DFT results

Formula	Symmetry	System	Functional	Result
Gd-Ir-In compound GdIrIn	P31m, trigonal	point defect Pt(Ir) (next to 6 Gd and 3 In), 1 in every 9 substituted	PBEsol	near-Fermi-level density of states (DOS, window half-width ≈ 0.4 eV) 0.719 states/eV per atom; electron spin polarization in an energy window around EF -4.65 %; net magnetic moment of the simulation cell (spin only) 63.48 μB; maximum local spin moment 6.987 μB
Pd5Al2	C2/c	Pt substituting for Pd (12-fold site), 1 in 20	LDA (VWN)	near-Fermi-level density of states (DOS, window half-width ≈ 0.4 eV) 0.371 states/eV per atom